DFT results

Crystal; Case; Functional; Remark; Result
F/Si(100)-(2×1) (two F per dimer, one on each atom); one impact of a neutral 5 eV H atom, incident along the normal, on a line that passes 1.31 Å from Si 2.5 Å below the top and 0.63 Å from Si 3.9 Å below the top, slab at 0 K, at the moment of the greatest force on the projectile; PBEsol on r2SCAN geometries; "not checked against measurements; one trajectory, not a mean"; potential energy (relative to the slab at rest and the projectile far away) 4.11 eV
(Ga, Gd)-codoped w-AlN with Ga on 8.33% and Gd on 8.33% of cation sites; zero external stress, random alloy modelled by one Al40Ga4Gd4N48 SQS, no domain walls; LDA; not checked against measurements; "elastic constant C11 342 GPa; elastic constant C12 141 GPa; elastic constant C13 117 GPa; elastic constant C33 328 GPa; elastic constant C44 95 GPa"
gallium mononitride (GaN); nearest-neighbor N_i–N_i pair, charge-state-specific ground-state geometry; DD-r2SCAN; not checked against measurements; "relaxation volume (charge +2, Fermi level at the valence band top) 20.4 Å³; relaxation volume (charge +2, Fermi level at the conduction band bottom) 32.5 Å³; slope of the formation energy with tensile biaxial strain in the (001) plane (charge +2, Fermi level at the valence band top) -647 meV/%; slope of the formation energy with tensile strain under uniaxial stress along [100] (charge +2, Fermi level at the valence band top, minimum over orientations) -286 meV/%; slope of the formation energy with tensile strain under uniaxial stress along [100] (charge +2, Fermi level at the valence band top, maximum over orientations) -80 meV/%"
gas-phase dissociation Si(O)HMe⁻ → Si(O)Me + H⁻; -; ωB97M-V//ωB97X-D3(BJ); not checked against measurements; dissociation energy at 0 K 3.26 eV